Simulation summary

Within r2SCAN, Ca5LaPt6 in Cmmm is found to have an energy of formation of -0.99 eV/atom.

Sr<sub>5</sub>Au<sub>2</sub>N<sub>2</sub> in C2/m was studied in r2SCAN+rVV10, where its energy of formation equals -0.67 eV/atom.